Calculated properties

With r²SCAN, we obtain for neutral Rh_{Si} in IrRhCuSi in F-43m (32-atom cell, from the pure elements) an energy of formation of 2.8 eV. Calculations on neutral S_{P} in CoPS in Pmn2_1 (24-atom cell, from the pure elements) with HSE (remark: doubtful: it includes the strain energy of another functional's geometry) yield an energy of formation of 1.1 eV. Calculations on neutral V_{Ge} (site 1 of 2) in Ni2Ge in P-62m (27-atom cell, Ge-rich) with LDA (remark: doubtful: it includes the strain energy of another functional's geometry) yield an energy of formation of 3.2 eV. Calculations on neutral V_{Sn} (site 1 of 3) in PbSnS2 in C2/m (48-atom cell, from the pure elements) with GGA-PBEsol yield an energy of formation of 1.1 eV.